Simulation summary

Within DFT-r2SCAN, the titanium chromium carbide Ti$_3$CrC$_4$ (space group No. 194) is found to have a net magnetic moment μ of 0.0 μ_B/atom.
HfSn3O8 (space group P2/m) was studied in DFT-HSE06, where its calculated bandgap energy equals 3.4 eV.
Be2 Se1 Te1 (space group No. 122) was studied in a search for surface states (r2SCAN+rVV10) (remark: may differ on a face or cut of like energy), where its calculated total in-gap energy width of surface states equals 0.26 eV, its calculated extent of occupied surface states into the band gap equals 0.00 eV and its calculated extension of empty surface states into the gap from the conduction band edge equals 0.26 eV.
Within r2SCAN+rVV10, Ba3 S1 Se3 Sn1 (space group No. 160) is found to have an elastic shear modulus of 15 GPa and an E of 40 GPa.
Rb$_2$MgIn$_7$ intermetallic (space group No. 115) was studied in r2SCAN+rVV10, where its net magnetic moment μ equals 0.0 μ_B/atom.
Within r2SCANh, Ca7 Ga16 Pt1 S16 Se16 (space group No. 3) is found to have a volume per atom of 24 Å³/atom.
Within r2SCAN+rVV10, the silver titanium sulfide Ag$_3$Ti$_2$S$_6$ (space group No. 148) is found to have a ΔE$_f$ of -0.7 eV atom⁻¹.
ditin trioxide (space group No. 148) was studied in r2SCAN+rVV10, where its ΔE$_f$ equals -1.7 eV atom⁻¹.
A (20$\bar{2}$1) slab of barium platinum germanide Ba$_2$Pt$_3$Ge$_3$ (space group No. 193) was studied in r2SCAN+rVV10 (remark: perhaps lowered by a distortion), where its surface energy γ equals 0.7 J m-2.
Within DFT-r2SCAN, the (121) surface of SmAlO3 (space group Pnma) (remark: 4f levels left out) is found to have an E$_{vac}$ − E$_{VBM}$ of 6.7 eV.
the nickel hafnium tungsten oxide NiHfW$_3$O$_{12}$ (space group No. 33) was studied in DFT-HSE06, where its volume per atom equals 18 Å³/atom.
Within r2SCAN+rVV10, B11 Cs3 H2 Si1 (space group No. 12) is found to have a surface area fraction of the dominant form on the equilibrium crystal shape of 83 %.
Sr4Te3 (space group R-3m) was studied in r2SCAN+rVV10, where its ΔE$_f$ equals -1.7 eV atom⁻¹.
Within DFT-HSE06, the rubidium sodium oxide RbNaO (space group No. 129) is found to have a calculated bandgap energy of 3.7 eV.
calcium thorium phosphate (space group No. 7) was studied in DFT-HSE06, where its calculated bandgap energy equals 6.7 eV.
Ba8 O24 Ru4 Ta1 W3 (space group No. 221) was studied in DFT-r2SCAN, where its elastic shear modulus equals 87 GPa and its E equals 223 GPa.